With r2SCAN, we obtain for a neutral scandium interstitial (Sc_{i}) in Ba2ScHfO6 (Fm-3m) (30 atoms per supercell) a maximum host-atom displacement of 0.861 Å.